Simulation summary

Formula & Case & Functional & Interatomic distance R(Al-F) for the bond cleaved during the reaction [Å] & Mayer bond order for the aluminum–fluorine bond that undergoes cleavage in the reaction & Interatomic distance R(Al-H) for the bond cleaved during the reaction [Å] & Mayer bond order for the aluminum–hydrogen bond that undergoes cleavage in the reaction & d(Al–H) for the bond formed by the reaction [Å] & MBO of the Al–H bond that forms in the reaction \\
\hline
pre-reactive complex for gas-phase ligand exchange between AlF3 and AlH(CH3)2 to form AlHF2 and Al(CH3)2F & spin multiplicity 1 & ωB97X-D3(BJ) & 1.78 & 0.63 & 1.58 & 0.96 & 3.70 & 0.00 \\